| compound | symmetry | case | functional | result |
|---|---|---|---|---|
| Nb$_2$Mo$_4$IrAl | Pm | - | hybrid DFT (HSE06) | N(E) within ~0.4 eV of E$_F$ 0.787 states/eV per atom |
| TaSi$_3$C$_4$ | Amm2 | neutral interstitial Li, cell size N$_{atoms}$ = 32 | r²SCAN+SOC | N(E) within ~0.4 eV of E$_F$ 0.245 states/eV per atom |
| NiCo$_2$Si$_2$ | Pmma | - | DFT (PBEsol) | N(E) within ~0.4 eV of E$_F$ 0.619 states/eV per atom |
| Ta$_4$IrCo | P4/mcc | - | HISS | N(E) within ~0.4 eV of E$_F$ 0.623 states/eV per atom |
| CoSnPb | P4/mbm | - | r²SCAN+rVV10 | N(E) within ~0.4 eV of E$_F$ 0.665 states/eV per atom |
| Ca3Mg3In2 | P-62m | neutral Mg-on-In antisite, 24-atom cell | DFT (r2SCAN) | N(E) within ~0.4 eV of E$_F$ 0.602 states/eV per atom |
| ordered Ta$_{0.375}$Nb$_{0.625}$P | Cm | neutral P vacancy defect (site 4 of 8), cell size N$_{atoms}$ = 32 | DFT (r2SCAN) | N(E) within ~0.4 eV of E$_F$ 0.308 states/eV per atom |
| K2TiRuO6 | Fm-3m | neutral O vacancy, 40-atom cell | hybrid DFT (HSE06) | N(E) within ~0.4 eV of E$_F$ 0.319 states/eV per atom |
| Ta$_3$Nb$_2$CrC$_6$ | P3m1 | - | DFT (PBEsol) | N(E) within ~0.4 eV of E$_F$ 0.405 states/eV per atom; spin polarisation in the vicinity of the Fermi level 15.82 %; maximum atom-resolved spin moment 1.574 Bohr magnetons |
| Co2Fe2PdPtNi2 | P2/m | - | DFT (r2SCAN) | N(E) within ~0.4 eV of E$_F$ 0.647 states/eV per atom; spin polarisation in the vicinity of the Fermi level -60.54 %; maximum atom-resolved spin moment 3.196 Bohr magnetons; enthalpy of mixing ΔH$_{mix}$ from the P2/m end members CoFePdNi and CoFePtNi -1.690 meV/atom |
| ordered Co$_3$Al$_{3.5}$Ga$_{0.5}$ | Pm | - | hybrid DFT (HSE06) | N(E) within ~0.4 eV of E$_F$ 0.461 states/eV per atom |
| Ca$_2$VIr$_3$ | P6$_3$/mmc | - | vdW-DF-C09 | N(E) within ~0.4 eV of E$_F$ 0.718 states/eV per atom |
| Ti$_5$Ge$_3$ | P6$_3$/mcm | W-on-Ti substitution (8-fold site), sublattice concentration 1/20 | HSEsol | N(E) within ~0.4 eV of E$_F$ 0.431 states/eV per atom |
| BaPt2P2 | I4/mmm | - | AM05 | N(E) within ~0.4 eV of E$_F$ 0.446 states/eV per atom |
| MgY$_2$Cu$_2$ | P4/mbm | neutral Y self-interstitial, cell size N$_{atoms}$ = 30 | DFT (r2SCAN) | N(E) within ~0.4 eV of E$_F$ 0.685 states/eV per atom |
| Au$_7$GaSn$_2$Sb$_2$ | I4/mmm | neutral Sn antisite on the Au site (12-fold site), cell size N$_{atoms}$ = 24 | SOGGA | N(E) within ~0.4 eV of E$_F$ 0.474 states/eV per atom |